DFT results

bilayer of GaSe-type Ga2SSe (Se-Ga-Ga-S from the bottom) on GaSe-type Ga2SSe (S-Ga-Ga-Se from the bottom) midway between AbbA BccB and AbbA CaaC stacking, stacking sequence read from the bottom up, capital letters denote anions; DFT (LDA) (remark: not checked against measurements); energy relative to AbbA BccB stacking 12.63 meV per unit cell; interlayer spacing between the facing atomic planes 3.270 Å
bare Ta(110), reaction F* + H* → HF (ligand's removal by adsorbed hydrogen; following HF → F* + H*), 1.23 nm² cell; transition-state theory on rev-vdW-DF2//r2SCAN+rVV10 (remark: not checked against measurements; the products lie above the transition state); log10 of the rate constant of crossing the barrier in s⁻¹ (100 °C) -20.1; log10 of the rate constant of crossing the barrier in s⁻¹ (200 °C) -12.8; log10 of the rate constant of crossing the barrier in s⁻¹ (300 °C) -8.0; log10 of the rate constant of crossing the barrier in s⁻¹ (400 °C) -4.6